Q: What does r²SCAN give for In5Ga (C2/m) (remark: without LO-TO splitting)?
A: The highest zone-center phonon frequency is 125 cm-1.

Experimentally, Bi2Te3 (R-3m) has a smallest direct gap of 0.18 eV.
Q: What does rVV10 give for tellurobismuthite (dibismuth tritelluride)?
A: The calculated smallest direct gap is 0.233 eV.

Task: estimate the HSE06 result for trigonal Ca₃Zn₅S₅Se₃ (P3m1).
Answer: calculated smallest direct gap 2.275 eV

Task: estimate the HSE06 result for tetragonal LaYCuZn (P4mm).
Answer: elastic Debye temperature 241.2 K

Q: What does HSE06 give for Sr2AuO4 (I4/mmm)?
A: The calculated band gap is 0.00 eV.

Q: What does r²SCAN give for rhombohedral CaCd₂Zn₂Te₅ (R3m) (-0.75% strain applied along the [0001] axis)?
A: The lowest optical phonon at the zone centre (negative if imaginary) is 10.90 cm⁻¹.

Q: What does PBEsol give for MnSTe (F-43m)?
A: The lowest optical phonon at the zone centre (negative if imaginary) is 103.4 cm⁻¹.

Q: What does PBEsol give for rhombohedral Mg₄CdSe₅ (R3m)?
A: The elastic constant C13 is 33.96 GPa, the elastic constant C33 is 77.30 GPa, the elastic constant C44 is 13.07 GPa, the Poisson's ratio (Hill average) is 0.360, the longitudinal speed of sound in a polycrystal is 4.269 km/s and the transverse speed of sound in a polycrystal is 1.996 km/s.

Experiment gives unstrained CaMoO4 (I41/a) a static permittivity of 10.79.
Q: What does PBEsol give for scheelite-type calcium molybdenum oxide (I4₁/a) ((110) plane strained biaxially by +2%)?
A: The static dielectric constant is 12.5.

Experimentally, PbWO4 (I41/a) has a formation enthalpy of -268.1 kcal/mol, or -1.938 eV/atom (stolzite).
Q: What does MS-B86bl give for scheelite-type lead(II) tungstate (I4₁/a) (initially I41/a)?
A: The formation energy is -1.72 eV/atom.

Q: What does LDA give for orthorhombic Al₂B₃P₅ (Imm2)?
A: The calculated smallest direct gap is 0.151 eV.

Task: estimate the PBEsol result for tetragonal Al₃As₂Sb (I-4m2).
Answer: bulk modulus 65 GPa

Q: What does LC-ωPBE give for glaserite-type Cs₃NaMo₂O₈?
A: The volume is 20.8 Å³/atom.

Task: estimate the r2SCAN+SOC result for LuZr4 (I4/m).
Answer: formation energy 0.08 eV/atom

Task: estimate the r²SCAN result for GaAlB3N5 (R3m) (-0.75% biaxial strain in the (0001) plane).
Answer: volume 7.7 Å³/atom

Q: What does PBEsol give for orthorhombic Ti₂Mo₂C₃N (Cmmm)?
A: The electron-phonon coupling constant λ is 0.542 and the electrons' mean free path at 300 K is 4.699 nm.